{"compound": "Rb₂CaZn₂SeS₃", "space_group": "Cm", "method": "LDA", "E_mix (ref. Rb₂CaZn₂Se₄ and Rb₂CaZn₂S₄, both C2/m) [meV atom⁻¹]": -0.395}
{"compound": "Rb₂CaZn₂Se₂S₂", "space_group": "Cm", "method": "LDA", "E_mix (ref. Rb₂CaZn₂Se₄ and Rb₂CaZn₂S₄, both C2/m) [meV atom⁻¹]": 6.027}